Calculated properties

Within r²SCAN, CaMg2NBi (space group P4/mmm) is found to have an enthalpy of formation of -0.82 eV atom⁻¹. NaLi5Cl3Br3 (space group P1) was studied in r²SCAN+rVV10, where its enthalpy of formation equals -1.97 eV atom⁻¹. Laves phase CsBi2 (space group Fd-3m) was studied in MS2 (remark: doubtful: it includes the strain energy of another functional's geometry), where its enthalpy of formation equals -0.30 eV atom⁻¹. Within r²SCAN, Hg4TeS3 (space group P-43m) is found to have an enthalpy of formation of -0.17 eV atom⁻¹. Within PBEsol, TiNbCuAl5 (space group P4/mmm) is found to have an enthalpy of formation of -0.27 eV atom⁻¹. Within PET-OMat-S (machine-learned potential), Ni2CuIn (space group I-4m2) is found to have an enthalpy of formation of -0.02 eV atom⁻¹. BaZn2SiSn (space group I4mm) was studied in optPBE-vdW, where its enthalpy of formation equals -0.35 eV atom⁻¹. Within HSE06, NbMo2Pt (space group Ama2) (remark: doubtful: it includes the strain energy of another functional's geometry) is found to have an enthalpy of formation of -0.22 eV atom⁻¹.